DFT results

We ran B2GP-PLYP-D3(BJ)//ωB97X-D3(BJ) on gaseous HfCl2 (name: hafnium dichloride) (remark: not checked against measurements) and found that its vertical detachment energy of the anion is 1.47 eV.
When gaseous Sb(NH2) (name: amidoantimony) is calculated with ωB97M-V//ωB97X-D3(BJ) (remark: not checked against measurements), the vertical detachment energy of the anion is 0.99 eV.
When gaseous Ti(NMe2) (name: (dimethylamido)titanium) is calculated with PBE0-D3(BJ)//ωB97X-D3(BJ) (remark: not checked against measurements), the vertical detachment energy of the anion is 0.59 eV.
When gaseous FeO(OH) (name: hydroxooxoiron) is calculated with CCSD(T)//ωB97X-D3(BJ) (remark: not checked against measurements), the vertical detachment energy of the anion is 2.05 eV.
When gaseous Mn(MeCp)(CO)2 (name: dicarbonyl(methylcyclopentadienyl)manganese) is calculated with r2SCAN-D4//ωB97X-D3(BJ) (remark: not checked against measurements), the vertical detachment energy of the anion is 1.73 eV.
We ran B2GP-PLYP-D3(BJ)//ωB97X-D3(BJ) on gaseous CF2ClBr (name: bromochlorodifluoromethane) (remark: not checked against measurements; spin-contaminated) and found that its vertical detachment energy of the anion is 3.19 eV.
We ran B2GP-PLYP-D3(BJ)//ωB97X-D3(BJ) on gaseous Co(SiCl3)(CO)2 (name: dicarbonyl(trichlorosilyl)cobalt) (remark: not checked against measurements; spin-contaminated) and found that its vertical detachment energy of the anion is 3.04 eV.
When gaseous CrO2H2 (name: dihydridodioxochromium) is calculated with CCSD(T)//ωB97X-D3(BJ) (remark: not checked against measurements; a large triples correction), the vertical detachment energy of the anion is 3.26 eV.
When gaseous RuOCl (name: chlorooxoruthenium) is calculated with ωB97M-V//ωB97X-D3(BJ) (remark: not checked against measurements), the vertical detachment energy of the anion is 3.06 eV.
When gaseous C2H5 (name: ethyl radical) is calculated with ωB97M-V//ωB97X-D3(BJ) (remark: not checked against measurements; more diffuse functions might bind the anion more; the ion is at best metastable), the vertical detachment energy of the anion is 0.17 eV.
When gaseous FeBr(CO)2 (name: bromodicarbonyliron) is calculated with B2GP-PLYP-D3(BJ)//ωB97X-D3(BJ) (remark: not checked against measurements; spin-contaminated), the vertical detachment energy of the anion is 2.44 eV.
When gaseous Zr(OH)2 (name: dihydroxozirconium) is calculated with ωB97M-V//ωB97X-D3(BJ) (remark: not checked against measurements), the vertical detachment energy of the anion is 0.68 eV.
We ran r2SCAN-D4//ωB97X-D3(BJ) on gaseous WS2 (name: tungsten disulfide) (remark: not checked against measurements) and found that its vertical detachment energy of the anion is 2.90 eV.
When gaseous PdH2 (name: palladium dihydride) is calculated with B2GP-PLYP-D3(BJ)//ωB97X-D3(BJ) (remark: not checked against measurements), the vertical detachment energy of the anion is 2.69 eV.
When gaseous Pt(MeCp) (name: (methylcyclopentadienyl)platinum) is calculated with PBE0-D3(BJ)//ωB97X-D3(BJ) (remark: not checked against measurements; includes a large, rough spin-orbit shift), the VDE of the rearranged anion is 1.70 eV.
We ran ωB97M-V//ωB97X-D3(BJ) on gaseous ZnEtF (name: ethylfluorozinc) (remark: not checked against measurements; the ion is at best metastable) and found that its vertical detachment energy of the anion is 0.90 eV.
We ran CCSD(T)//ωB97X-D3(BJ) on gaseous Re(O)H (name: hydridooxorhenium) (remark: not checked against measurements) and found that its vertical detachment energy of the anion is 1.66 eV.
When gaseous Ta(SH)3 (name: tris(sulfanyl)tantalum) is calculated with CCSD(T)//ωB97X-D3(BJ) (remark: not checked against measurements), the VDE of the rearranged anion is 2.04 eV.
When gaseous Ni(dmap) (name: (1-dimethylamino-2-propoxo)nickel) is calculated with B2GP-PLYP-D3(BJ)//ωB97X-D3(BJ) (remark: not checked against measurements; a ground state's spin is unsure; an electronic state is unsure; spin-contaminated), the vertical detachment energy of the anion is 0.64 eV.
We ran r2SCAN-D4//ωB97X-D3(BJ) on gaseous RhCp(PH3) (name: (cyclopentadienyl)(phosphine)rhodium) (remark: not checked against measurements) and found that its vertical detachment energy of the anion is 1.19 eV.
We ran r2SCAN-D4//ωB97X-D3(BJ) on gaseous Cu(dmap)2 (name: bis(1-dimethylamino-2-propoxo)copper) (remark: not checked against measurements; the double hybrid and the other functionals disagree) and found that its VDE of the rearranged anion is 2.19 eV.
We ran ωB97M-V//ωB97X-D3(BJ) on gaseous Re(NH2) (name: amidorhenium) (remark: not checked against measurements; includes a large, rough spin-orbit shift; a structure keeps a stray imaginary mode) and found that its vertical detachment energy of the anion is 0.67 eV.
When gaseous Fe(PF3) (name: (trifluorophosphine)iron) is calculated with CCSD(T)//ωB97X-D3(BJ) (remark: not checked against measurements; spin-contaminated), the vertical detachment energy of the anion is 1.51 eV.
We ran r2SCAN-D4//ωB97X-D3(BJ) on gaseous OsO2 (name: osmium dioxide) (remark: not checked against measurements; not a one-electron transition, so may not be a spectrum's first strong band) and found that its vertical detachment energy of the anion is 2.83 eV.